DFT results

F-43m BN(110) on Fd-3m C(110)
functional: r2SCAN+rVV10 with HSE06 band edges
remark: this method missed its lab check
conduction-band offset (BN minus C): -1.22 eV

InAs(100)/InP(100) interface, lattice match 2
functional: HSE06
remark: this method missed its lab check
conduction-band offset (InAs minus InP): -0.71 eV
measured: the interface of InP with InAs: conduction band offset 0.5 eV (InP's edge is the higher)